{"formula": "α-quartz SiO₂(10-10) with a vicinal OH density of 7.6 per nm²", "case": "band of the umbrella of CH3 bonded to Si (3 modes per cell) at the reacting site after the step O-H* + SiMe3(NMe2) → O-SiMe3* + HNMe2, simulation cell of 1.3 nm²", "xc": "PBEsol", "remark": "not checked against measurements; the product may have lower forms; rough, from few k-points", "infrared intensity (per cell, summed over both in-plane directions) [km/mol]": 100}